crystal  system  functional  remark  result
reaction SiCl4* → SiCl3* + Cl* on Ni/Si-terminated NiSi(111) with 1.9 dmap (1-dimethylamino-2-propoxide) per nm² preadsorbed  1.54 nm² cell, dmap: 1-dimethylamino-2-propoxide  harmonic transition-state theory on optB88-vdW//rev-vdW-DF2  the same calculation in rev-vdW-DF2 missed its lab check on clean surfaces' barriers; the layer has a lower arrangement that the search missed; DFT didn't follow the whole path; may be too fast, as any rise to the separated fragments isn't counted  log₁₀ of the forward rate constant kf (s⁻¹) at 200 °C 8.3; log₁₀ of the forward rate constant kf (s⁻¹) at 300 °C 9.0; log₁₀ of the forward rate constant kf (s⁻¹) at 400 °C 9.5; log10 of the reactive sticking coefficient at 300 °C, neglecting site blocking by the layer -1.7
reaction HCOOH* → HCOO* + H* on Ir(211) precovered with 1.6 hfac per nm²  1.82 nm² cell, hfac: hexafluoroacetylacetonate  harmonic transition-state theory on r2SCAN+rVV10//rev-vdW-DF2  the same calculation in rev-vdW-DF2 missed its lab check on clean surfaces' barriers  log₁₀ of the forward rate constant kf (s⁻¹) at 200 °C 9.6; log₁₀ of the forward rate constant kf (s⁻¹) at 300 °C 10.2; log₁₀ of the forward rate constant kf (s⁻¹) at 400 °C 10.6; log10 of the reverse rate coefficient in s⁻¹ per surface site at 300 °C, for unit coverages of the reacting species 1.2
reaction Ru(cymene)(chd)* → Ru(cyclo[CH2CHCHCHCHCH])(cymene)* + H* on Ru(10-15) precovered with 5.9 CO per nm²  1.69 nm² cell, chd: 1,3-cyclohexadiene, cymene: p-cymene  harmonic transition-state theory on RPBE//rev-vdW-DF2  an adsorbate's ring lies on the surface, and has nearly left its metal; the barrier may be too high, as the path starts above the reactants' lowest state; may be too fast, as any rise to the separated fragments isn't counted; the reactant is unbound in this method, so this means little  log₁₀ of the forward rate constant kf (s⁻¹) at 200 °C 8.0; log₁₀ of the forward rate constant kf (s⁻¹) at 300 °C 8.9; log₁₀ of the forward rate constant kf (s⁻¹) at 400 °C 9.6
reaction Al(iPr-amd)Cl* → AlCl* + iPr-amd* on Al-terminated NiAl(100)  iPr-amd: N,N'-diisopropylacetamidinate  harmonic transition-state theory on optB88-vdW//rev-vdW-DF2  the same calculation in rev-vdW-DF2 missed its lab check on barriers; DFT didn't follow the whole path  log₁₀ of the forward rate constant kf (s⁻¹) at 200 °C 2.4; log₁₀ of the forward rate constant kf (s⁻¹) at 300 °C 4.3; log₁₀ of the forward rate constant kf (s⁻¹) at 400 °C 5.7; log10 of the reverse rate coefficient in s⁻¹ per surface site at 300 °C, for unit coverages of the reacting species 0.6
surface reaction HCN(a) → CN(a) + H(a) on the Si termination of Mo3Si(110) in the presence of 17.7 preadsorbed Si atoms per nm²  1.35 nm² cell  harmonic transition-state theory on r2SCAN+rVV10//rev-vdW-DF2  the same calculation in rev-vdW-DF2 missed its lab check on clean surfaces' barriers; the surface itself rearranges; the search may have missed a lower arrangement of the layer; the saddle is mainly another motion than the bond's breaking  log₁₀ of the forward rate constant kf (s⁻¹) at 200 °C -0.1; log₁₀ of the forward rate constant kf (s⁻¹) at 300 °C 2.6; log₁₀ of the forward rate constant kf (s⁻¹) at 400 °C 4.4; log10 of the reaction probability per incident gas molecule at 300 °C -1.8
H elimination from adsorbed Si3H8 to adsorbed SiH3SiH2SiH2 on Si-terminated PtSi(011) (lattice axes b < a < c) carrying 15.8 preadsorbed Si/nm²  1.58 nm² cell  harmonic transition-state theory on optB88-vdW//rev-vdW-DF2  the same calculation in rev-vdW-DF2 missed its lab check on clean surfaces' barriers; the search may have missed a lower arrangement of the layer  log₁₀ of the forward rate constant kf (s⁻¹) at 200 °C 3.7; log₁₀ of the forward rate constant kf (s⁻¹) at 300 °C 5.1; log₁₀ of the forward rate constant kf (s⁻¹) at 400 °C 6.1; log10 of the reaction probability per incident gas molecule at 300 °C -5.8
the reaction CH3OH* → CH2OH* + H* on Mo(321) precovered with 1.2 C6H6 per nm²  1.67 nm² cell  harmonic transition-state theory on r2SCAN+rVV10//rev-vdW-DF2  the same calculation in rev-vdW-DF2 missed its lab check on clean surfaces' barriers  log₁₀ of the forward rate constant kf (s⁻¹) at 200 °C 6.8; log₁₀ of the forward rate constant kf (s⁻¹) at 300 °C 7.7; log₁₀ of the forward rate constant kf (s⁻¹) at 400 °C 8.4; log10 of the reverse rate coefficient in s⁻¹ per surface site at 300 °C, for unit coverages of the reacting species 0.0
the reaction Ta((CH3)3CN)(N(CH3)2)2(NH2)* → Ta((CH3)3CN)(N(CH3)2)2* + NH2* on N-terminated ε-TaN(10-11)  -  harmonic transition-state theory on optB88-vdW//rev-vdW-DF2  the same calculation in rev-vdW-DF2 missed its lab check on barriers; the barrier may be far too high, as the path may not begin at the reactant's lowest pose  log₁₀ of the forward rate constant kf (s⁻¹) at 200 °C 4.3; log₁₀ of the forward rate constant kf (s⁻¹) at 300 °C 6.0; log₁₀ of the forward rate constant kf (s⁻¹) at 400 °C 7.1; log10 of the reverse rate coefficient in s⁻¹ per surface site at 300 °C, for unit coverages of the reacting species -5.3
SiH2I(a) → SiHI(a) + H(a) on CoSi2(110)-Co/Si  -  harmonic transition-state theory on RPBE//rev-vdW-DF2  -  log₁₀ of the forward rate constant kf (s⁻¹) at 200 °C 11.5; log₁₀ of the forward rate constant kf (s⁻¹) at 300 °C 11.8; log₁₀ of the forward rate constant kf (s⁻¹) at 400 °C 11.9; log10 of the reverse rate coefficient in s⁻¹ per surface site at 300 °C, for unit coverages of the reacting species 12.8
reaction AlH3(N(CH3)3)* → AlH2(N(CH3)3)* + H* on Al/Rh-terminated RhAl(110) precovered with 11.9 F per nm²  1.01 nm² cell  harmonic transition-state theory on rev-vdW-DF2  this method missed its lab check on clean surfaces' barriers; the surface itself rearranges; the layer rearranges into a lower form than its reference; an adsorbed state may be short-lived; it may split as it lands; the layer has a lower arrangement that the search missed; the saddle has no imaginary mode on a rigid slab; counts from the reactant's rearranged layer; may include a further rebuilding of the surface; the saddle is mainly another motion than the bond's breaking; may be too fast, as any rise to the separated fragments isn't counted  log₁₀ of the forward rate constant kf (s⁻¹) at 200 °C 10.2; log₁₀ of the forward rate constant kf (s⁻¹) at 300 °C 10.6; log₁₀ of the forward rate constant kf (s⁻¹) at 400 °C 10.8
reaction Ru(Me-amd)2(CO)2* → Ru(CH3NC(CH3)NCH2)(Me-amd)(CO)2* + H* on Al-terminated RuAl(100) precovered with 22.3 Ru per nm²  1.61 nm² cell, Me-amd: N,N'-dimethylacetamidinate  harmonic transition-state theory on RPBE//rev-vdW-DF2  an adsorbed state may be short-lived; the search may have missed a lower arrangement of the layer; may be too fast, as any rise to the separated fragments isn't counted  log₁₀ of the forward rate constant kf (s⁻¹) at 200 °C 11.7; log₁₀ of the forward rate constant kf (s⁻¹) at 300 °C 12.0; log₁₀ of the forward rate constant kf (s⁻¹) at 400 °C 12.3
reaction Ni(CH2CHCH2)(Cp)* → Ni(cyclo[CCHCHCHCH])(CH2CHCH2)* + H* on Ni-terminated δ-Ni2Si(100) (axes b < a < c) precovered with 13.4 Si per nm²  1.05 nm² cell  harmonic transition-state theory on optB88-vdW//rev-vdW-DF2  the same calculation in rev-vdW-DF2 missed its lab check on clean surfaces' barriers; the surface itself rearranges; DFT didn't follow the whole path; may be too fast, as any rise to the separated fragments isn't counted  log₁₀ of the forward rate constant kf (s⁻¹) at 200 °C 0.9; log₁₀ of the forward rate constant kf (s⁻¹) at 300 °C 2.9; log₁₀ of the forward rate constant kf (s⁻¹) at 400 °C 4.4; log10 of the reaction probability per incident gas molecule at 300 °C 0.0
the reaction Ti(CH3)2Cp2* + H* → Ti(CH3)Cp2* + CH4* on Si-terminated C54-TiSi2(111) precovered with 13.2 H per nm²  1.82 nm² cell  harmonic transition-state theory on RPBE//rev-vdW-DF2  the surface itself rearranges; the layer rearranges into a lower form than its reference; the layer has a lower arrangement that the search missed; the search may have missed a lower arrangement of the layer; may include a further rebuilding of the surface; only an estimate, as no saddle converged; may be too fast, as any rise to the separated fragments isn't counted  log10 of the forward rate constant in site⁻¹ s⁻¹ at 200 °C and unit coverages 1.3; log10 of the forward rate constant in site⁻¹ s⁻¹ at 300 °C and unit coverages 3.3; log10 of the forward rate constant in site⁻¹ s⁻¹ at 400 °C and unit coverages 4.7
the reaction TaF5* + H* → TaF4* + HF* on Al-terminated Al3Ta(110) precovered with 17.2 H per nm²  1.4 nm² cell  harmonic transition-state theory on optB88-vdW//rev-vdW-DF2  the same calculation in rev-vdW-DF2 missed its lab check on clean surfaces' barriers; the surface itself rearranges; the barrier may be too high, as the path starts above the reactants' lowest state; the layer rearranges into a higher form than its reference, and a lower one may exist; the search may have missed a lower arrangement of the layer; may include a further rebuilding of the surface; only an estimate, as no saddle converged; may be too fast, as any rise to the separated fragments isn't counted  log10 of the forward rate constant in site⁻¹ s⁻¹ at 200 °C and unit coverages -33.1; log10 of the forward rate constant in site⁻¹ s⁻¹ at 300 °C and unit coverages -25.3; log10 of the forward rate constant in site⁻¹ s⁻¹ at 400 °C and unit coverages -19.8
MoF5* + SiCl3* → MoF4* + SiCl3F* over the Mo/Si-terminated (110) surface of the tetragonal polymorph of MoSi2  -  harmonic transition-state theory on optB88-vdW//rev-vdW-DF2  the same calculation in rev-vdW-DF2 missed its lab check on barriers  log10 of the forward rate constant in site⁻¹ s⁻¹ at 200 °C and unit coverages 5.6; log10 of the forward rate constant in site⁻¹ s⁻¹ at 300 °C and unit coverages 6.9; log10 of the forward rate constant in site⁻¹ s⁻¹ at 400 °C and unit coverages 7.9; log10 of the reverse rate coefficient in s⁻¹ per surface site at 300 °C, for unit coverages of the reacting species -2.4
the reaction SiH3CH3* → SiH2CH3* + H* on Si-terminated NiSi2(111) precovered with 9.5 Cl per nm²  1.15 nm² cell  harmonic transition-state theory on r2SCAN+rVV10//rev-vdW-DF2  the same calculation in rev-vdW-DF2 missed its lab check on clean surfaces' barriers; the surface itself rearranges; the layer rearranges into a higher form than its reference, and a lower one may exist  log₁₀ of the forward rate constant kf (s⁻¹) at 200 °C -7.3; log₁₀ of the forward rate constant kf (s⁻¹) at 300 °C -4.1; log₁₀ of the forward rate constant kf (s⁻¹) at 400 °C -1.8; log10 of the reverse rate coefficient in s⁻¹ per surface site at 300 °C, for unit coverages of the reacting species 3.8; log10 of the reactive sticking coefficient at 300 °C, neglecting site blocking by the layer -17.0
reaction TaF* → Ta* + F* on Si-terminated TaSi2(10-12) precovered with 2.6 SiCl per nm²  1.53 nm² cell  harmonic transition-state theory on optB88-vdW//rev-vdW-DF2  the same calculation in rev-vdW-DF2 missed its lab check on clean surfaces' barriers  log₁₀ of the forward rate constant kf (s⁻¹) at 200 °C -4.6; log₁₀ of the forward rate constant kf (s⁻¹) at 300 °C -1.6; log₁₀ of the forward rate constant kf (s⁻¹) at 400 °C 0.4; log10 of the reverse rate coefficient in s⁻¹ per surface site at 300 °C, for unit coverages of the reacting species 10.8
the reaction Ti(CH3CH(CH2)CH3)CpCl2* → Ti(CH3C(CH2)CH3)CpCl2* + H* on Al-terminated Al3Ti(110)  -  harmonic transition-state theory on r2SCAN+rVV10//rev-vdW-DF2  the same calculation in rev-vdW-DF2 missed its lab check on barriers; an adsorbate's ring lies on the surface, and has nearly left its metal; the barrier may be too low, as DFT didn't follow the whole path  log₁₀ of the forward rate constant kf (s⁻¹) at 200 °C 5.5; log₁₀ of the forward rate constant kf (s⁻¹) at 300 °C 6.8; log₁₀ of the forward rate constant kf (s⁻¹) at 400 °C 7.7
reaction SiH2I2* → SiHI2* + H* on Co/Si-terminated CoSi(100) precovered with 1.9 (Cp) per nm²  1.56 nm² cell  harmonic transition-state theory on optB88-vdW//rev-vdW-DF2  the same calculation in rev-vdW-DF2 missed its lab check on clean surfaces' barriers; it may split as it lands  log₁₀ of the forward rate constant kf (s⁻¹) at 200 °C 9.4; log₁₀ of the forward rate constant kf (s⁻¹) at 300 °C 10.1; log₁₀ of the forward rate constant kf (s⁻¹) at 400 °C 10.6
SiF2I(a) → SiF2(a) + I(a) on Ti5Si3(0001)-Si/Ti  -  harmonic transition-state theory on rev-vdW-DF2  this method missed its lab check on barriers; the program warned about an electronic state; the barrier may be far too high, as the top wasn't joined to the reactant; no saddle, as the path falls straight to the products  log₁₀ of the forward rate constant kf (s⁻¹) at 200 °C 5.2; log₁₀ of the forward rate constant kf (s⁻¹) at 300 °C 6.4; log₁₀ of the forward rate constant kf (s⁻¹) at 400 °C 7.3; log10 of the reverse rate coefficient in s⁻¹ per surface site at 300 °C, for unit coverages of the reacting species -5.0
splitting of Hf(CH3O)(CH3)* into Hf(CH3)* + CH3O* on the mixed hafnium/nitrogen-terminated HfN(100) surface  -  harmonic transition-state theory on r2SCAN+rVV10//rev-vdW-DF2  the same calculation in rev-vdW-DF2 missed its lab check on barriers  log₁₀ of the forward rate constant kf (s⁻¹) at 200 °C -5.1; log₁₀ of the forward rate constant kf (s⁻¹) at 300 °C -2.1; log₁₀ of the forward rate constant kf (s⁻¹) at 400 °C 0.0; log10 of the reverse rate coefficient in s⁻¹ per surface site at 300 °C, for unit coverages of the reacting species 6.1
reaction Al(CH3)3* → Al(CH3)2* + CH3* on Al/Co-terminated CoAl(110) precovered with 3.3 PF3 per nm²  0.91 nm² cell  harmonic transition-state theory on optB88-vdW//rev-vdW-DF2  the same calculation in rev-vdW-DF2 missed its lab check on clean surfaces' barriers; it may split as it lands; no saddle, as the path falls straight to the products; DFT didn't follow the whole path  log₁₀ of the forward rate constant kf (s⁻¹) at 200 °C 11.9; log₁₀ of the forward rate constant kf (s⁻¹) at 300 °C 12.1; log₁₀ of the forward rate constant kf (s⁻¹) at 400 °C 12.2
the reaction NbBr5* → NbBr4* + Br* on Si-terminated NbSi2(10-12) precovered with 7.8 Cl per nm²  1.53 nm² cell  harmonic transition-state theory on r2SCAN+rVV10//rev-vdW-DF2  the same calculation in rev-vdW-DF2 missed its lab check on clean surfaces' barriers; the surface itself rearranges; an adsorbed state may be short-lived; the layer has a lower arrangement that the search missed; the layer rearranges into a higher form than its reference, and a lower one may exist; may be too fast, as any rise to the separated fragments isn't counted  log₁₀ of the forward rate constant kf (s⁻¹) at 200 °C 9.1; log₁₀ of the forward rate constant kf (s⁻¹) at 300 °C 9.7; log₁₀ of the forward rate constant kf (s⁻¹) at 400 °C 10.2
fragmentation of surface-bound Mo(NH2)(HI)I3 into surface-bound Mo(NH2)I3 and HI on the (001) face of beta-Mo2N terminated by molybdenum and nitrogen  -  harmonic transition-state theory on r2SCAN+rVV10//rev-vdW-DF2  the same calculation in rev-vdW-DF2 missed its lab check on barriers; the program warned about an electronic state; may include the slab's own magnetism; only an estimate, as no saddle converged  log₁₀ of the forward rate constant kf (s⁻¹) at 200 °C 13.0; log₁₀ of the forward rate constant kf (s⁻¹) at 300 °C 13.1; log₁₀ of the forward rate constant kf (s⁻¹) at 400 °C 13.1